First-principles data

When ordered In₀.₅Al₀.₅Sb [No. 156] is calculated with GLLB-SC, the conduction-band effective mass is 0.06 m_e.